First-principles data

Formula  Symmetry  System  Method  Remark  Highest Γ-point phonon frequency [1/cm]
Pb2SnTiO6  P4mm, no. 99  -  SevenNet-l3i5 (machine-learned potential)  without LO-TO splitting  704
ordered In0.2Ga0.6Al0.2Sb  R3m, no. 160  -  PET-OMAD-S+D3(BJ) (machine-learned potential)  without LO-TO splitting  329
GeAsSe  -  two-dimensional structure, +1% uniaxial strain in its plane, at right angles to a shortest lattice vector  DFT-PBE  without LO-TO splitting  313
ordered In0.5Ga0.5P0.5As0.5  R3m, no. 160  +1.5% biaxial strain in the (0001) plane  DFT (LDA)  without LO-TO splitting  318